Calculated properties

## rhombohedral GeSn4 in R-3m, #166, -1.2% uniaxial strain along [010]
DFT (r2SCAN) results
DOS within ~0.2 eV of EF: 0.043 states/eV per atom

## L12 ScIr3
DFT (LDA) results
DOS within ~0.2 eV of EF: 0.974 states/eV per atom
modulus of rigidity (Hill average): 132.5 GPa
modulus of elasticity (Hill average): 345.4 GPa
C11: 387.8 GPa
C12: 244.8 GPa
C44: 200.1 GPa

## 3C-silver
rSCAN results
remark: doubtful
DOS within ~0.2 eV of EF: 0.259 states/eV per atom

## orthorhombic Pd2GeSi in Pmn2_1, #31, +1% uniaxial strain along [010]
DFT (PBE) results
DOS within ~0.2 eV of EF: 0.261 states/eV per atom
E_strain: 0.523 meV/atom
uniaxial stress (+ tensile, − compressive): 1.137 GPa

## ZrTi2N3 in Immm, -3% uniaxial strain along [010], other dimensions held
optB88-vdW results
DOS within ~0.2 eV of EF: 0.409 states/eV per atom
E_strain: 17.77 meV/atom
uniaxial stress (+ tensile, − compressive): -18.84 GPa

## GaBSb2 in R3m
PBEsol+SOC results
DOS within ~0.2 eV of EF: 0.068 states/eV per atom

## Sn2S2SeTe in P3m1, +1% biaxial strain in the (0001) plane
PBE+D3 results
DOS within ~0.2 eV of EF: 0.233 states/eV per atom
E_strain: 1.542 meV/atom
average in-plane stress (σxx + σyy)/2 (tensile > 0): 0.977 GPa

## zirconium ditelluride, nanosheet, +3% biaxial strain in its plane
DFT (PBE) results
remark: doubtful
DOS within ~0.2 eV of EF: 0.193 states/eV per atom

## orthorhombic WMoN2 in Pmc2_1, #26, +1.5% biaxial strain in the (100) plane
DFT (r2SCAN) results
DOS within ~0.2 eV of EF: 0.368 states/eV per atom
E_strain: 10.98 meV/atom
average in-plane stress (σxx + σyy)/2 (tensile > 0): 11.44 GPa

## rhombohedral AgAsSe2 in R-3m, #166
LDA (VWN) results
remark: doubtful
DOS within ~0.2 eV of EF: 0.153 states/eV per atom

## tetragonal W2MoGe3Si3 in I4mm, #107, -2% biaxial strain in the (001) plane
DFT (PBEsol) results
DOS within ~0.2 eV of EF: 0.211 states/eV per atom
E_strain: 17.46 meV/atom
average in-plane stress (σxx + σyy)/2 (tensile > 0): -9.945 GPa

## tetragonal NiRu in P4/mmm, #123
DFT (LDA) results
DOS within ~0.2 eV of EF: 1.242 states/eV per atom
avg. Fermi velocity vF: 4.073 10⁵ m/s

## orthorhombic IrCo5 in Amm2, #38
DFT (LDA) results
DOS within ~0.2 eV of EF: 1.101 states/eV per atom
spin polarisation in the vicinity of the Fermi level: -25.81 %
largest local magnetic moment (spin contribution): 1.815 Bohr magnetons

## κ-Co3AlC, on the lattice of Co3ZnC
DFT (PBE) results
remark: doubtful
DOS within ~0.2 eV of EF: 0.547 states/eV per atom

## tetragonal Sr3Hf3In2C2 in P-4m2, #115
DFT (PBEsol) results
DOS within ~0.2 eV of EF: 0.344 states/eV per atom

## orthorhombic Pt2GeSi in Pmc2_1, #26, +2% biaxial strain in the (001) plane
DFT (PBEsol) results
DOS within ~0.2 eV of EF: 0.259 states/eV per atom
E_strain: 8.483 meV/atom
average in-plane stress (σxx + σyy)/2 (tensile > 0): 4.459 GPa